Calculated properties

- tetragonal SrCaHf2O6 (strontium calcium hafnium oxide) [P4/mmm, no. 123]: PBEsol CBM effective mass 0.48 m_0
- tetragonal KLaHf2O6 (potassium lanthanum hafnium oxide) [P4/mmm, no. 123]: PBE CBM effective mass 0.58 m_0
- monoclinic MgTiO3 (magnesium titanium oxide) [C2/c, no. 15]: PW91 (remark: doubtful) CBM effective mass 4.61 m_0
- cubic AlAs (aluminum arsenide) [F-43m, no. 216], at the lattice parameters of AlP: MS2 CBM effective mass 0.30 m_0; vs lab value: unstrained AlAs (F-43m): electron mass 0.71 m_e (density-of-states, X minimum)
- hexagonal BaAlBO3F2 [P-62c, no. 190]: PBEsol CBM effective mass 0.45 m_0
- orthorhombic ordered Sn0.25Ge0.125Si0.625 [Cmm2, no. 35]: LDA (remark: doubtful: the gap is so narrow that the bands may be inverted) CBM effective mass 0.57 m_0
- tetragonal Na2TaNbO6 (sodium tantalum niobium oxide) [P4/m, no. 83]: mBJ CBM effective mass 0.60 m_0
- Sn3S2Se [C2/m], +2% uniaxial strain along [001]: rSCAN CBM effective mass 0.22 m_0
- monoclinic Ga2B3N3P2 [Cm, no. 8], P = 10 GPa: PBE CBM effective mass 0.41 m_0
- rhombohedral LaFeO3 [R-3c, no. 167], P = 4 GPa: PBEsol CBM effective mass 1.18 m_0
- BaCaZr2O6 [P4/mmm], on the lattice of BaSrZr2O6: PBE CBM effective mass 0.52 m_0
- SnTiSi2O8 [Cmmm]: PBEsol (remark: doubtful) CBM effective mass 1.62 m_0
- tetragonal Ca2PbSnF8 (calcium lead tin fluoride) [P4mm, no. 99]: GLLB-SC CBM effective mass 0.67 m_0
- chalcopyrite AgAlTe2: PBE+SOC CBM effective mass 0.09 m_0
- rhombohedral ordered Ba0.5Sr0.5O [R-3m, no. 166], -4.5% biaxial strain parallel to (0001): WC CBM effective mass 0.51 m_0
- orthorhombic ordered Sc0.75In0.25N [Cmmm, no. 65]: PBE CBM effective mass 0.30 m_0
- PbSiO3 [R32], on the lattice of PbGeO3: PBE CBM effective mass 0.39 m_0
- rhombohedral ordered Mg0.5Cd0.5S [R3m, no. 160], -2% biaxial strain parallel to (0001): RPBE CBM effective mass 0.20 m_0
- alpha-LiSiNO: r2SCAN+D3(BJ)-ATM CBM effective mass 0.50 m_0
- hexagonal Ca5ZnO6 (calcium zinc oxide) [P-6m2, no. 187]: PBE+rVV10L CBM effective mass 0.46 m_0
- In2Al3As5 [R3m]: r2SCAN+D3(BJ) CBM effective mass 0.09 m_0
- zinc-blende InP [F-43m, no. 216]: r2SCAN CBM effective mass 0.08 m_0; vs lab value: electron mass 0.08 m_e (cubic)
- MgZnO2 [Pm], +1.5% shear strain between [001] and [010]: PBEsol CBM effective mass 0.25 m_0
- cubic perovskite KTaO3: PBEsol CBM effective mass 0.39 m_0; vs lab value: electron mass 0.8 m_e (perovskite, density-of-states, Seebeck coefficient)
- rhombohedral Li2SbPO6 [R-3, no. 148]: r2SCAN+rVV10 CBM effective mass 0.61 m_0
- rhombohedral ScSbI6 [R3, no. 146]: vdW-DF-cx CBM effective mass 2.22 m_0
- trigonal ordered In0.25Ga0.75Se [P3m1, no. 156]: PBE+rVV10L CBM effective mass 0.10 m_0
- KLiNb2O6 [R3], -2% biaxial strain in the (0001) plane: PBE (remark: doubtful) CBM effective mass 2.42 m_0
- orthorhombic ordered MoSe1.5Te0.5 [Imm2, no. 44], +1.5% biaxial strain parallel to (010): rev-vdW-DF2 CBM effective mass 0.71 m_0
- rhombohedral LiInNCl [R3m, no. 160]: PBE CBM effective mass 0.17 m_0
- monoclinic Ba3Al2TiO8 (barium aluminum titanium oxide) [Cm, no. 8]: PBEsol (remark: doubtful) CBM effective mass 3.78 m_0
- trigonal Zn6S2Se3Te [P3m1, no. 156]: LDA CBM effective mass 0.11 m_0